| formula | space group | theory | calculated E$_{g}$^dir [eV] |
|---|---|---|---|
| orthorhombic Rb$_{2}$LiAsO$_{4}$ | Cmc2$_{1}$ | hybrid DFT (HSE06) | 5.71 |
| Be2SnSiAs4 | I-4 | hybrid DFT (HSE06) | 1.69 |